DFT results

| Compound | Space group | Case | Theory | Remark | Result |
|---|---|---|---|---|---|
| Hf2CoNiSi2Ge2 | P1 | P1 ordering, 50% unlike pairs | PET-OMat-S (machine-learned potential) | - | formation energy -0.47 eV/atom |
| ordered Ba0.5Ca0.5AgAs | P-3m1 | ε_[11-20] = -1.5%, uniaxial | BEEF-vdW | - | energy relative to the unstrained cell 1.432 meV/atom; uniaxial stress, positive in tension -1.179 GPa |
| C2H18CdN2O12S2 | P-1 | +1.6% (001) biaxial strain | r²SCAN+D3(BJ) | doubtful | hole mass (harmonic mean over directions) 4.138 m_e |
| Be8HfNb3 | Fmmm | - | PBEsol+SOC | - | formation energy -0.17 eV/atom |